First-principles data

Crystal; System; Functional; Remark; Result
gaseous SbH2(iPr); name: dihydrido(isopropyl)antimony; binary-encounter-Bethe (BEB) theory on Hartree-Fock orbitals with an ωB97M-V threshold; not checked against measurements; "maximum total ionisation cross section by electron impact 13.6 Å²; peak position of the electron-impact ionization cross section 66 eV"
gaseous SnCl4(NH3); name: amminetetrachlorotin; binary-encounter-Bethe (BEB) theory on Hartree-Fock orbitals with an ωB97M-V threshold; not checked against measurements; "maximum total ionisation cross section by electron impact 18.3 Å²; peak position of the electron-impact ionization cross section 70 eV"
gaseous CuCl2; name: copper dichloride; binary-encounter-Bethe (BEB) theory on Hartree-Fock orbitals with an ωB97M-V threshold; "not checked against measurements; Hartree-Fock's electronic state may differ from DFT's"; "maximum total ionisation cross section by electron impact 9.09 Å²; peak position of the electron-impact ionization cross section 74 eV"
gaseous Bi(OH)3; name: trihydroxobismuth; binary-encounter-Bethe (BEB) theory on Hartree-Fock orbitals with an ωB97M-V threshold; not checked against measurements; "maximum total ionisation cross section by electron impact 8.99 Å²; peak position of the electron-impact ionization cross section 86 eV"
gaseous CS2; name: carbon disulfide; binary-encounter-Bethe (BEB) theory on Hartree-Fock orbitals with an ωB97M-V threshold; -; maximum total ionisation cross section by electron impact 8.39 Å²
gaseous SiCl3(NH2); name: aminotrichlorosilane; binary-encounter-Bethe (BEB) theory on Hartree-Fock orbitals with an ωB97M-V threshold; not checked against measurements; "maximum total ionisation cross section by electron impact 13.8 Å²; peak position of the electron-impact ionization cross section 73 eV"
gaseous MoO2Cl(OiPr); name: chloro(isopropoxo)dioxomolybdenum; binary-encounter-Bethe (BEB) theory on Hartree-Fock orbitals with an ωB97M-V threshold; "not checked against measurements; Hartree-Fock's electronic state may differ from DFT's"; "maximum total ionisation cross section by electron impact 17.3 Å²; peak position of the electron-impact ionization cross section 88 eV"
gaseous GaMe3(AsH3); name: (arsine)trimethylgallium; binary-encounter-Bethe (BEB) theory on Hartree-Fock orbitals with an ωB97M-V threshold; not checked against measurements; "maximum total ionisation cross section by electron impact 17.6 Å²; peak position of the electron-impact ionization cross section 68 eV"
gaseous Mo(O2CH)3; name: tris(formato)molybdenum; binary-encounter-Bethe (BEB) theory on Hartree-Fock orbitals with an ωB97M-V threshold; "not checked against measurements; Hartree-Fock's electronic state may differ from DFT's"; "maximum total ionisation cross section by electron impact 16.6 Å²; peak position of the electron-impact ionization cross section 98 eV"
gaseous InCl3; name: indium trichloride; binary-encounter-Bethe (BEB) theory on Hartree-Fock orbitals with an ωB97M-V threshold; not checked against measurements; "maximum total ionisation cross section by electron impact 12.6 Å²; peak position of the electron-impact ionization cross section 73 eV"
gaseous SnCl3(NHMe); name: trichloro(methylamido)tin; binary-encounter-Bethe (BEB) theory on Hartree-Fock orbitals with an ωB97M-V threshold; not checked against measurements; "maximum total ionisation cross section by electron impact 16.9 Å²; peak position of the electron-impact ionization cross section 72 eV"
gaseous RhCl(NH2); name: amidochlororhodium; binary-encounter-Bethe (BEB) theory on Hartree-Fock orbitals with an ωB97M-V threshold; "not checked against measurements; Hartree-Fock's electronic state may differ from DFT's; a ground state's spin is unsure"; "maximum total ionisation cross section by electron impact 11.1 Å²; peak position of the electron-impact ionization cross section 77 eV"
gaseous Cu(OH)2; name: dihydroxocopper; binary-encounter-Bethe (BEB) theory on Hartree-Fock orbitals with an ωB97M-V threshold; "not checked against measurements; its ionization threshold is unsure; Hartree-Fock's electronic state may differ from DFT's"; "maximum total ionisation cross section by electron impact 6.47 Å²; peak position of the electron-impact ionization cross section 104 eV"
gaseous ZrCl(NH2)3; name: triamidochlorozirconium; binary-encounter-Bethe (BEB) theory on Hartree-Fock orbitals with an ωB97M-V threshold; "not checked against measurements; Hartree-Fock's electronic state may differ from DFT's"; "maximum total ionisation cross section by electron impact 14.9 Å²; peak position of the electron-impact ionization cross section 76 eV"
gaseous Si(iPr)F3; name: trifluoro(isopropyl)silane; binary-encounter-Bethe (BEB) theory on Hartree-Fock orbitals with an ωB97M-V threshold; not checked against measurements; "maximum total ionisation cross section by electron impact 12.2 Å²; peak position of the electron-impact ionization cross section 92 eV"
gaseous Al(allyl); name: (allyl)aluminium; binary-encounter-Bethe (BEB) theory on Hartree-Fock orbitals with an ωB97M-V threshold; not checked against measurements; "maximum total ionisation cross section by electron impact 11.2 Å²; peak position of the electron-impact ionization cross section 61 eV"
gaseous Ru(allyl)2; name: bis(allyl)ruthenium; binary-encounter-Bethe (BEB) theory on Hartree-Fock orbitals with an ωB97M-V threshold; "not checked against measurements; Hartree-Fock's electronic state may differ from DFT's; a ground state's spin is unsure"; "maximum total ionisation cross section by electron impact 21.5 Å²; peak position of the electron-impact ionization cross section 72 eV"
gaseous Co(CO)(NO)(SMe2); name: carbonyl(dimethyl sulfide)(nitrosyl)cobalt; binary-encounter-Bethe (BEB) theory on Hartree-Fock orbitals with an ωB97M-V threshold; "not checked against measurements; its ionization threshold is unsure; Hartree-Fock's electronic state may differ from DFT's; spin-contaminated"; "maximum total ionisation cross section by electron impact 16.1 Å²; peak position of the electron-impact ionization cross section 90 eV"
gaseous Si(CF3)F2; name: difluoro(trifluoromethyl)silicon; binary-encounter-Bethe (BEB) theory on Hartree-Fock orbitals with an ωB97M-V threshold; not checked against measurements; "maximum total ionisation cross section by electron impact 8.18 Å²; peak position of the electron-impact ionization cross section 117 eV"
gaseous Si(iBu)Cl2; name: dichloro(isobutyl)silicon; binary-encounter-Bethe (BEB) theory on Hartree-Fock orbitals with an ωB97M-V threshold; not checked against measurements; "maximum total ionisation cross section by electron impact 19.3 Å²; peak position of the electron-impact ionization cross section 72 eV"
gaseous SeCl3; name: selenium trichloride; binary-encounter-Bethe (BEB) theory on Hartree-Fock orbitals with an ωB97M-V threshold; not checked against measurements; "maximum total ionisation cross section by electron impact 12.8 Å²; peak position of the electron-impact ionization cross section 69 eV"
gaseous Rh(PF3)3; name: tris(trifluorophosphine)rhodium; binary-encounter-Bethe (BEB) theory on Hartree-Fock orbitals with an ωB97M-V threshold; "not checked against measurements; Hartree-Fock's electronic state may differ from DFT's"; "maximum total ionisation cross section by electron impact 19.4 Å²; peak position of the electron-impact ionization cross section 110 eV"
gaseous HfEt(NMe2); name: (dimethylamido)(ethyl)hafnium; binary-encounter-Bethe (BEB) theory on Hartree-Fock orbitals with an ωB97M-V threshold; "not checked against measurements; Hartree-Fock's electronic state may differ from DFT's; the spin-orbit correction may lower a closed shell slightly too much"; "maximum total ionisation cross section by electron impact 19.2 Å²; peak position of the electron-impact ionization cross section 67 eV"
gaseous CH3OO; name: methylperoxyl radical; binary-encounter-Bethe (BEB) theory on Hartree-Fock orbitals with an ωB97M-V threshold; -; maximum total ionisation cross section by electron impact 5.37 Å²
gaseous Zr(CH2SiMe3)Cl3; name: trichloro(trimethylsilylmethyl)zirconium; binary-encounter-Bethe (BEB) theory on Hartree-Fock orbitals with an ωB97M-V threshold; "not checked against measurements; Hartree-Fock's electronic state may differ from DFT's"; "maximum total ionisation cross section by electron impact 26.7 Å²; peak position of the electron-impact ionization cross section 72 eV"
gaseous BuPO3H2; name: butylphosphonic acid; binary-encounter-Bethe (BEB) theory on Hartree-Fock orbitals with an ωB97M-V threshold; not checked against measurements; "maximum total ionisation cross section by electron impact 17.1 Å²; peak position of the electron-impact ionization cross section 85 eV"
gaseous SiMe3(OMe); name: methoxytrimethylsilane; binary-encounter-Bethe (BEB) theory on Hartree-Fock orbitals with an ωB97M-V threshold; not checked against measurements; "maximum total ionisation cross section by electron impact 15.9 Å²; peak position of the electron-impact ionization cross section 76 eV"
gaseous Pd(acac)2; name: bis(acetylacetonato)palladium; binary-encounter-Bethe (BEB) theory on Hartree-Fock orbitals with an ωB97M-V threshold; "not checked against measurements; Hartree-Fock's electronic state may differ from DFT's"; "maximum total ionisation cross section by electron impact 31.9 Å²; peak position of the electron-impact ionization cross section 85 eV"
gaseous TiCp(OMe)2; name: (cyclopentadienyl)dimethoxotitanium; binary-encounter-Bethe (BEB) theory on Hartree-Fock orbitals with an ωB97M-V threshold; "not checked against measurements; Hartree-Fock's electronic state may differ from DFT's"; "maximum total ionisation cross section by electron impact 23.2 Å²; peak position of the electron-impact ionization cross section 78 eV"
gaseous SnS2; name: tin disulfide; binary-encounter-Bethe (BEB) theory on Hartree-Fock orbitals with an ωB97M-V threshold; -; maximum total ionisation cross section by electron impact 11.4 Å²
gaseous BeBr2; name: beryllium dibromide; binary-encounter-Bethe (BEB) theory on Hartree-Fock orbitals with an ωB97M-V threshold; not checked against measurements; "maximum total ionisation cross section by electron impact 9.56 Å²; peak position of the electron-impact ionization cross section 61 eV"
gaseous V(OH)4; name: tetrahydroxovanadium; binary-encounter-Bethe (BEB) theory on Hartree-Fock orbitals with an ωB97M-V threshold; "not checked against measurements; its ionization threshold is unsure; Hartree-Fock's electronic state may differ from DFT's"; "maximum total ionisation cross section by electron impact 9.88 Å²; peak position of the electron-impact ionization cross section 100 eV"